First-principles data

According to PBEsol ΔSCF on r²SCAN geometries, interstitial Si in diamond cubic Si in Fd-3m (charge 0, atom: Si with 5 Si at 2.35 to 2.48 Å, bonded to the defect's own Si) (remark: such values missed their lab check; one k-point can split like atoms by about 0.3 eV; the frozen core may make Si's shifts 10 to 20% too large) has a binding-energy shift of the Si 2p photoemission peak from its position in the defect-free material of 0.34 eV.